DFT results

Task: estimate the HSE06 result for boron at the silicon position in quartz (silicon dioxide) (P3₂21) (charge 0, spin 1/2, about C1 symmetry, nucleus: O with 1 Si at 1.66 Å, with the most spin).
Answer: ¹⁷O A-tensor eigenvalue of smallest magnitude 94.8 MHz, oxygen-17 hyperfine interaction tensor eigenvalue with the middle absolute value 96.3 MHz, largest-magnitude principal value of the ¹⁷O hyperfine tensor -309 MHz and core-polarization contribution to the ¹⁷O isotropic hyperfine coupling constant 113 MHz

Task: estimate the HSE06 result for ruthenium at the hafnium position in monoclinic hafnium dioxide (charge -1, spin 1/2, about C1 symmetry, nucleus: O with 1 Ru at 1.99 Å and 2 Hf at 2.01 to 2.11 Å, 1.99 Å from the atom with the most spin).
Answer: ¹⁷O A-tensor eigenvalue of smallest magnitude 5.19 MHz, oxygen-17 hyperfine interaction tensor eigenvalue with the middle absolute value 8.69 MHz, largest-magnitude principal value of the ¹⁷O hyperfine tensor -11.5 MHz and core-polarization contribution to the ¹⁷O isotropic hyperfine coupling constant 2.92 MHz